First-principles data

When a neutral Se monovacancy (V_Se) in a sheet of Mo2SSeTe2 (36-atom simulation cell) is calculated with N12-SX, the theoretical widest gap near the Fermi level is 1.383 eV and the theoretical gap between filled and empty levels is 1.383 eV.
When a neutral Cd antisite on the Ga site (Cd_Ga) in monoclinic GaCd2CuS4 (space group #8) (32-atom host supercell, chemical potentials taken from the elemental phases) is calculated with r2SCAN meta-GGA, the formation energy is 0.34 eV.
When Ni substituting for Ta (Ni_Ta) (site 1 of 2) in 4Hb-TaS2 (space group #194) (doped with 8.33% nickel) is calculated with r2SCAN+rVV10 (remark: doubtful), the net spin moment of the cell is 5.407 μB.
We ran r2SCAN+rVV10 on tetragonal ScSrSb (space group #139) and found that its density of states within about 0.4 eV of the Fermi level is 1.016 states/eV per atom.
We ran MACE-MPA-0 (machine-learned potential) on monoclinic SnIn5Ag2 (space group #8) (remark: without LO-TO splitting) and found that its highest zone-center phonon is 119 cm-1.
When a neutral Se monovacancy (V_Se) (next to 3 Mo) in orthorhombic MoNbS2Se2 (space group #44) (24-atom simulation cell) is calculated with HSEsol, the density of states within about 0.4 eV of the Fermi level is 0.305 states/eV per atom.
When the (100) surface of YScTe (space group P4/nmm) (8.4 Å film) is calculated with DFT (PBEsol), the surface energy is 1.01 J/m2.
When tetragonal Zn2GeSe4 (space group #122) is calculated with r2SCAN meta-GGA, the volume is 23.8 Å³/atom.
We ran vdW-DF3-opt1 on hexagonal Pd2BaGe (space group #194) and found that its density of states within about 0.2 eV of the Fermi level is 0.625 states/eV per atom.
We ran r2SCAN meta-GGA on the (010) surface of Sc4GaN5 (space group Immm) (8.9 Å film) and found that its mean distance to the nearest neighbour is 2.173 Å, its distance between the film's outermost nuclei is 6.792 Å and its shortest distance between two atoms is 2.130 Å.
We ran PBEsol+DMFT on monoclinic TiCoInSe3 (space group #11) and found that its largest lasting moment of a d shell in the paramagnet is 0.982 μB and its largest instantaneous moment of a d shell is 1.634 μB.
When Hf substituting for Zr (Hf_Zr) (next to 8 In, 1 Mg and 3 Zr) in triclinic In6Zr5Mg (space group #2) (1 in every 10 substituted) is calculated with r2SCAN meta-GGA, the substitution energy is 0.40 eV.
We ran HSE06 hybrid DFT on As substituting for P (10-fold site) in Cs3RbCu2P2 (space group Pm) (1 in 8) and found that its substitution energy is -0.19 eV.
We ran DFT (PBEsol) on the rhombohedral ZnPdF6(11-20) surface (space group #148) (7.5 Å thick layer) and found that its surface energy is 0.68 J/m2.
When ScBiSe3 (space group P21/m) is calculated with DFT (PBEsol), the formation energy is -1.02 eV/atom.
We ran PET-OMat-S (machine-learned potential) on tetragonal Rh5V4 (space group #139) (remark: doubtful: the cell is unstable against strain in DFT) and found that its bulk modulus is 215 GPa.